First-principles data

Rb3ReO5 (space group P-1, No. 2)
functional: r2SCAN0, of the electrons alone, at long wavelengths
birefringence Δn: 0.108
refraction index: 1.573

CaRe2O8 (space group P-3, No. 147)
functional: r2SCAN, of the electrons alone, at long wavelengths
birefringence Δn: 0.010
refraction index: 1.665

GaVO4 (space group C2/m)
functional: r2SCAN+U, of the electrons alone, at long wavelengths
birefringence Δn: 0.048
refraction index: 2.032

SnGe3S4 (space group R3)
functional: r2SCANh, of the electrons alone, at long wavelengths
birefringence Δn: 0.070
refraction index: 2.865